Simulation summary

[GGA-PBEsol] ZnRu2V (space group Fm-3m, no. 225): density of states within about 0.2 eV of the Fermi level = 0.911 states/eV per atom, mean Fermi velocity = 3.226 10⁵ m/s
[rev-vdW-DF2] Mg2Pt3Pd8 (space group P-1), neutral Pd vacancy (next to 2 Mg, 8 Pd and 2 Pt), 26-atom cell, from the pure elements (remark: doubtful: it includes the strain energy of another functional's geometry): formation energy = 1.20 eV
[SCAN] TiLi2Cs2Se4 (space group C222, no. 21) (remark: doubtful: it includes the strain energy of another functional's geometry): formation energy = -1.49 eV per atom
[HSE] fergusonite NbLaO4 (space group C2/c, no. 15), phosphorus atom occupying an oxygen lattice site (site 2 of 2), 1 in 16 (remark: doubtful: it includes the strain energy of another functional's geometry): substitution energy = 6.88 eV
[HSE] Al2Ga5P4As3 (space group R3m, no. 160), germanium atom occupying an aluminum lattice site (next to 1 As and 3 P), 1 in 6 (remark: doubtful: the k-mesh, or the interpolation on it, may be too coarse): calculated widest gap near the Fermi level = 0.993 eV, net spin moment of the cell = 1 μB, largest spin moment on one atom = 0.132 μB
[HSE] MgZn2SSe2 (space group Imm2): calculated band gap = 2.82 eV
[GGA-PBEsol] Mn2Ru5RhGa4 (space group Cm) (remark: not the ground state): net magnetic moment = 0.43 μB per atom
[HSE] AuAg2Sn (space group P4/mmm), Cd substituting for Sn, 1 in 8: density of states within about 0.4 eV of the Fermi level = 0.261 states/eV per atom
[r²SCAN] Zn4HgSTe4(100) surface (space group Imm2, no. 44), 4.3 Å film: calculated smallest direct gap = 2.458 eV
[GGA-PBEsol] Al3RhNb2 (space group P63/mmc, no. 194), neutral aluminum vacancy defect, 36-atom cell, from the pure elements: formation energy = 2.99 eV
[HSE] PtNiSr6 (space group P312, no. 149): calculated band gap = 0.00 eV
[r²SCAN] BaNi3Ge2 (space group P63/mmc), Ga substituting for Ge, 1 in 12: substitution energy = 0.29 eV
[PBEsol+D3] AsSeCl (space group P3m1): volume = 22.7 Å³ per atom
[GGA-PBEsol] Cr2MgTe4 (space group I41/amd, no. 141), titanium atom occupying a chromium lattice site, 1 in 8: lattice constant a = 8.143 Å, lattice constant c = 11.46 Å, mean distance from the doped site to its 6 nearest neighbours = 2.780 Å, change in volume per atom = 0.753 %
[MS-PBEl] Zn4BeSe3Te2(100) surface (space group Imm2, no. 44), 8.1 Å film: ionization potential = 5.32 eV
[r²SCAN] Ta2V3Sn (space group P63/mmc), neutral Ta-on-Sn antisite, 36-atom cell, from the pure elements: formation energy = -0.45 eV
[GGA-PBEsol] alpha-GaAgO2, tellurium atom occupying a gallium lattice site, 1 in 13: substitution energy = 4.57 eV
[r²SCAN] Al2Na2SSe3 (space group C2, no. 5), neutral selenium vacancy defect (site 2 of 2), 48-atom cell, from the pure elements: formation energy = 3.27 eV
[GGA-PBEsol] ScPtSn, (110) film, about 9 Å thick, with Pd for the outermost Pt: work function = 3.88 eV
[PBEsol+DMFT] TaNiO4 (space group I41md, no. 109): calculated band gap = 0.45 eV
[AM05] AuIn2 (space group Fm-3m), V substituting for Au, 1 in 8 (remark: doubtful: it includes the strain energy of another functional's geometry): substitution energy = 2.14 eV
[r²SCAN] ZnRh2Y3Mg3 (space group P31m, no. 157), neutral oxygen at an interstitial site, 27-atom cell: largest shift of a host atom = 0.201 Å
[GGA-PBEsol] AuSrP, (100) slab, about 8 Å thick (on the ordered crystal's own axes), with Hg for the outermost Au: mean distance to the nearest neighbour = 2.631 Å, height between the outermost atoms = 6.871 Å, distance from a replaced site to the nearest atom of the rest of the film = 2.500 Å
[BEEF-vdW] Zr6GaBi (space group Pm-3), Hf substituting for Zr, 1 in 24: density of states within about 0.4 eV of the Fermi level = 1.245 states/eV per atom
[GGA-PBEsol] RbFr2Sb (space group P63/mmc, no. 194) (remark: without LO-TO splitting): highest zone-center phonon frequency = 86 cm⁻¹
[r²SCAN] RuAl12 (space group Im-3): density of states within about 0.4 eV of the Fermi level = 0.257 states/eV per atom
[r²SCAN] PdLi2Sb (space group F-43m, no. 216), neutral palladium-on-lithium antisite (next to 4 Li and 4 Pd), 32-atom cell: density of states within about 0.4 eV of the Fermi level = 0.321 states/eV per atom
[HSEsol+SOC] BaHOBr (space group Pnma, no. 62): calculated smallest direct gap = 5.454 eV
[r²SCAN] BiInRh(110) surface (space group F-43m, no. 216), 11.4 Å film: work function = 4.33 eV
[r²SCAN] NbCoSi (space group P-62m): density of states within about 0.4 eV of the Fermi level = 0.787 states/eV per atom
[HISS] Al4Ni2Ru3Nb (space group Amm2, no. 38): calculated band gap = 0.00 eV
[r²SCAN] HgAgSI (space group Pmma, no. 51), tellurium atom occupying an iodine lattice site (6-fold site), 1 in 8: lattice constant a = 9.964 Å, lattice constant b = 4.657 Å, lattice constant c = 10.18 Å, mean distance from the doped site to its 6 nearest neighbours = 3.164 Å, change in volume per atom = -1.173 %